DFT results

At the r2SCAN+rVV10 level, an Al atom (in C2H6Al; bonded to 2 C, and to 2 O of the surface) of the adsorbed product of the step O-H* + AlMe3 → O-AlMe2* + CH4 on amorphous InGaZnO₄ with 6.9 OH groups/nm² (adsorbed at an areal density of 0.86/nm²) (remark: one small patch, and a learned potential made the glass; the surface is metastable, as it has a lower form; the product may have lower forms) shows a d_min(Al–C) of 1.96 angstrom, a distance from Al to its farthest bonded C neighbor of 1.97 angstrom, a minimum Al–O bond distance to the substrate of 1.82 angstrom, a longest Al–O(surf) bond length of 1.86 angstrom and a height above the topmost non-hydrogen atom of the adsorbate-free surface of 0.5 angstrom.
According to r2SCAN+rVV10, an Al atom (in C4H10Al; bonded to 2 C, and to 2 O of the surface) of the adsorbed product of the step O-H* + AlEt3 → O-AlEt2* + C2H6 on α-Al₂O₃ (0001) (hydroxylated, bridging OH: 15.3 nm⁻²) (adsorbed at an areal density of 0.73/nm²) (remark: the product may have lower forms) has a d_min(Al–C) of 2.00 angstrom, a distance from Al to its farthest bonded C neighbor of 2.01 angstrom, a minimum Al–O bond distance to the substrate of 1.78 angstrom, a longest Al–O(surf) bond length of 1.89 angstrom and a height above the topmost non-hydrogen atom of the adsorbate-free surface of 1.4 angstrom.
According to r2SCAN+rVV10, an Al atom (bonded to 2 C and Cl, and to O of the surface) of intact adsorbed AlMe2Cl on amorphous SiO2 with 4.1 OH per nm² (coverage 0.69 per nm²) (remark: one small patch, and a learned potential made the glass; the surface is metastable, as it has a lower form) has a d_min(Al–C) of 1.94 angstrom, a distance from Al to its farthest bonded C neighbor of 1.95 angstrom, a d_Al-Cl of 2.23 angstrom, an adsorbate–surface Al–O bond length of 1.93 angstrom and a height above the topmost non-hydrogen atom of the adsorbate-free surface of 1.7 angstrom.
According to r2SCAN+rVV10, an Al atom (in C4H10Al; bonded to 2 C, and to 3 Co of the surface) of reacted AlEt3 (split into C4H10Al (on Co) and C2H5 (on Co)) on adsorbate-free Co(0001) (adsorbed at an areal density of 1.19/nm²) (remark: other products may be lower) has a d_min(Al–C) of 1.98 angstrom, a distance from Al to its farthest bonded C neighbor of 2.03 angstrom, a minimum Al–Co bond distance to the substrate of 2.49 angstrom, a longest Al–Co(surf) bond length of 2.50 angstrom and a height above the topmost non-hydrogen atom of the adsorbate-free surface of 2.1 angstrom.